## non-crystalline SiO₂ with 4.1 surface OH groups per square nanometer, HfCl4 adsorbed on a full inhibitor layer of trimethoxy(propyl)silane (bound by Si(nPr)(OMe)3 + H* → SiC5H13O2* + CH4O; 2.8 per nm²), less one molecule per cell,, 1.45 nm² supercell
transition-state theory on optB88-vdW//r²SCAN+rVV10 results
remark: not checked against measurements; one patch of a glass that a learned potential made; the slab has a lower form; with estimated vibrations
Arrhenius activation energy of molecular desorption (250 °C): 1.35 eV
log10 of the rate constant of molecular desorption in s⁻¹ (150 °C): 1.5
log10 of the rate constant of molecular desorption in s⁻¹ (250 °C): 4.6
log10 of the rate constant of molecular desorption in s⁻¹ (350 °C): 6.7